r²SCAN predicts that Pd2Au2Al (I4/mmm) has a density of states within about 0.4 eV of the Fermi level of 0.292 states/eV per atom. PBEsol gives the neutral Sb vacancy (V_Sb) (site 2 of 3) in triclinic Ba2Sn2Sb3 (#2) (28-atom cell) a density of states within about 0.4 eV of the Fermi level of 0.359 states/eV per atom. AM05 predicts that the neutral Zn vacancy (V_Zn) (next to 1 Hf, 1 Ni and 12 Zn) in triclinic HfNiZn11 (#2) (26-atom cell) has a density of states within about 0.4 eV of the Fermi level of 0.362 states/eV per atom. MS1 gives a Sn-for-Al substitution (Sn_Al) (next to 7 Ag and 5 Al) in orthorhombic Ag5Al7 (#65) (7.14% Sn) a density of states within about 0.4 eV of the Fermi level of 0.305 states/eV per atom.